ωB97X-D3(BJ) predicts that the TS of the protolysis SiH2I2(g) + CH3SH(g) → SiH2ISCH3(g) + HI(g) (S = 0 pathway) has a breaking Si–I bond length of 3.05 Å, an order of the breaking silicon-iodine bond from Mayer analysis of 0.45, a breaking H–S bond length of 1.43 Å, an order of the breaking hydrogen-sulfur bond from Mayer analysis of 0.72, a distance between the Si and S atoms of the bond being made of 2.22 Å and a Mayer bond order of the incipient Si···S bond of 0.87.